Computed values

DFT (r2SCAN) gives KSrZnF6 (Imma) an effective mass of holes in the a direction of 1.4 m_e, an effective mass of holes in the c direction of 9.5 m_e and a mh* (∥ b) of 10 m_e.